DFT results

GdTlTe2 (R-3m), (11-20) surface, 8.8 Å film / r²SCAN / total magnetic moment per atom: 1.8 Bohr magnetons per atom
cubic In2 N1 Zr6 (Fm-3m, no. 225) / r²SCAN / density of states N(E) averaged over approximately E_F ± 0.4 eV: 0.947 states/eV per atom
Ag3Cu2Al3 (P3m1), neutral Cu-on-Al antisite (next to 3 Ag and 9 Al), 32-atom cell / PBEsol / density of states N(E) averaged over approximately E_F ± 0.4 eV: 0.306 states/eV per atom
RuCoNiAl (I-4m2), neutral B interstitial, 32-atom cell / HSE06 / density of states N(E) averaged over approximately E_F ± 0.4 eV: 0.290 states/eV per atom / spin polarization near the Fermi level: -14.31 % / net μ_spin per cell: 30.37 Bohr magnetons / maximum atom-resolved spin moment: 2.240 Bohr magnetons
B2 IrAl (Pm-3m), Bi substituting for Al, 1 in 16 / LDA (remark: doubtful: it includes the strain energy of another functional's geometry) / ΔE_sub: 5.9 eV
monoclinic Ga1 In4 P1 Sb4 (Cm, no. 8) / BEEF-vdW (remark: doubtful: it includes the strain energy of another functional's geometry) / E_form: -0.1 eV/atom
rhombohedral Ge1 La2 Mg1 O6 (R-3, no. 148), hydrogen incorporated on the oxygen sublattice, 1-in-18 replacement / r²SCAN-L / calculated largest energy gap near the Fermi level: 3.401 eV / calculated HOMO-LUMO gap: 0.000 eV
LiLaPtSn (F-43m), Ni substituting for Pt, 1 in 8 / PBEsol / ΔE_sub: 1.2 eV